Simulation summary

compound  case  theory  Bader charge of W (ground state) [e]  Bader charge of W (with the core hole, counting its charge) [e]
bare W(110)  surface W atom (bonded to 10 W, and to Hf of the adsorbate; level with the adsorbate-free surface's top heavy atom) beside intact adsorbed HfCl4, coverage 0.88 per nm²  r2SCAN on r2SCAN+rVV10 geometries  -0.26  -0.88